{"compound": "amorphous Al2O3 with 7.2×10¹⁴ OH/cm²", "system": "inhibitor layer of CF3COOH (bound by CF3COOH + OH* → C2O2F3* + H2O), A = 1.11 nm² per cell", "method": "optB88-vdW//r2SCAN+rVV10", "remark": "r2SCAN+rVV10 missed its lab check on layers' densities and losses; one patch of a glass that a learned potential made; the slab has a lower form", "reaction energy per molecule for raising the grafting density from 0 to 0.9 nm⁻² [eV]": -0.95, "reaction energy per molecule for raising the grafting density from 0.9 to 1.8 nm⁻² [eV]": -0.93, "reaction energy per molecule for raising the grafting density from 1.8 to 2.7 nm⁻² [eV]": -0.44, "reaction energy per molecule for raising the grafting density from 2.7 to 3.6 nm⁻² [eV]": -0.31, "reaction energy per molecule for raising the grafting density from 3.6 to 4.5 nm⁻² [eV]": 0.07}
{"compound": "bare Cu(100) surface", "system": "ordered monolayer of the thiol C2H6S (R-SH → RS* + ½ H2, R = ethyl)", "method": "BEEF-vdW on rev-vdW-DF2 geometries", "remark": "not checked against measurements; without the metal adatoms that real thiolates bind; a small difference, which magnifies errors", "reaction energy ΔEr per molecule inserted into the monolayer (from 3.94 to 4.51 molecules/nm², negative if downhill) [eV]": -1.2, "reaction energy ΔEr per molecule inserted into the monolayer (from 4.51 to 5.26 molecules/nm², negative if downhill) [eV]": -0.4}
{"compound": "bare Mo(110)", "system": "ordered monolayer of the thiol C11H24S (R-SH → RS* + ½ H2, R = undecyl)", "method": "optB88-vdW on rev-vdW-DF2 geometries", "remark": "not checked against measurements; a small difference, which magnifies errors", "reaction energy ΔEr per molecule inserted into the monolayer (from 3.58 to 4.09 molecules/nm², negative if downhill) [eV]": -3.3, "reaction energy ΔEr per molecule inserted into the monolayer (from 4.09 to 4.77 molecules/nm², negative if downhill) [eV]": -3.3}
{"compound": "bare monoclinic HfO2(-111)", "system": "ordered monolayer of the thiol C8H18S (R-SH → RS* + H*, R = octyl, H* on a surface anion)", "method": "BEEF-vdW on rev-vdW-DF2 geometries", "remark": "not checked against measurements; a small difference, which magnifies errors; at one density or more, protons moved, so the layer isn't quite the equation's product", "reaction energy ΔEr per molecule inserted into the monolayer (from 2.29 to 4.58 molecules/nm², negative if downhill) [eV]": -0.6}
{"compound": "silanol-terminated alpha-quartz SiO2(0001) (9.7 OH nm⁻², all geminal)", "system": "ordered monolayer of the silanetriol C12H12O3Si (O-H* + R-Si(OH)3 → O-Si(OH)2R* + H2O, R = biphenyl-4-yl)", "method": "r2SCAN+rVV10 on rev-vdW-DF2 geometries", "remark": "not checked against measurements; the silanes aren't cross-linked; a small difference, which magnifies errors; at one density or more, includes a rearrangement of the surface", "reaction energy ΔEr per molecule inserted into the monolayer (from 3.25 to 4.87 molecules/nm², negative if downhill) [eV]": -0.7}
{"compound": "bare W(110) surface", "system": "ordered monolayer of the carboxylic acid C11H5F17O2 (R-COOH → RCOO* + ½ H2, R = 1H,1H,2H,2H-perfluorodecyl)", "method": "BEEF-vdW on rev-vdW-DF2 geometries", "remark": "not checked against measurements; a small difference, which magnifies errors; at one density or more, a carboxylate has bent over, and binds through its carbon too", "reaction energy ΔEr per molecule inserted into the monolayer (from 2.83 to 3.54 molecules/nm², negative if downhill) [eV]": -1.8}
{"compound": "bare Ru(0001) surface", "system": "ordered monolayer of the carboxylic acid C12H24O3 (R-COOH → RCOO* + ½ H2, R = 11-hydroxyundecyl)", "method": "optB88-vdW on rev-vdW-DF2 geometries", "remark": "not checked against measurements; a small difference, which magnifies errors", "reaction energy ΔEr per molecule inserted into the monolayer (from 3.97 to 4.54 molecules/nm², negative if downhill) [eV]": -3.1, "reaction energy ΔEr per molecule inserted into the monolayer (from 4.54 to 5.29 molecules/nm², negative if downhill) [eV]": -2.1}